DFT results

Compound	Case	Method	Remark	¹¹⁵In NQCC (C_Q) [MHz]
amorphous In-Ga-Zn oxide (In:Ga:Zn = 3:1:1)	In atom (bonded to 6 O; 2.91 Å from the defect) (the higher in coupling of 2 such) at interstitial H (charge +1; as a hydroxyl; nearest metals Ga at 2.4 Å, In at 2.6 Å, Ga at 2.6 Å, In at 2.9 Å and In at 2.9 Å)	HSE06 on r2SCAN geometries	such values missed their lab check, which had only other elements; a learned potential made the glass	-198